First-principles data

## CdSn3Se4 (No. 166)
DFT (PBEsol) results
elastic tensor component C44: 30.64 GPa
Hill-averaged Poisson ratio: 0.316
longitudinal wave velocity of the polycrystalline aggregate: 3.802 km s⁻¹
shear sound speed (polycrystalline): 1.971 km s⁻¹
θD from the mean sound velocity: 223.6 K

## Ti8Ge4AlSnPb2 (C2/m)
HSE06 hybrid DFT results
remark: doubtful: the cell and its end members may not have kept one structure
E_mix (ref. Ti4Ge2SnPb and Ti4Ge2AlPb, both P2/m): 3.526 meV per atom